GeIn2Te4 [C2/m, #12] was studied in rev-vdW-DF2, where its N(E) within ~0.4 eV of E_F equals 0.377 states/eV per atom.